ScInZr4N6 (#12) / PBEsol / longitudinal speed of sound in a polycrystal 7.737 km/s / transverse speed of sound in a polycrystal 4.453 km/s / elastic Debye temperature 645.8 K
BaCuSb (#187) / AM05 / lowest optical phonon at the zone centre (negative if imaginary) 92.60 cm⁻¹
LaInTe2 (Amm2) / PBEsol / formation energy -1.13 eV/atom
Ca2SCl2 (#164) / r2SCAN+D3(BJ) (remark: doubtful) / mean lattice thermal conductivity at 300 K 5.619 W/(m K) / lattice thermal conductivity along the c axis at 300 K 1.611 W/(m K) / mean lattice thermal conductivity at 300 K with a single isotope of each element 5.739 W/(m K)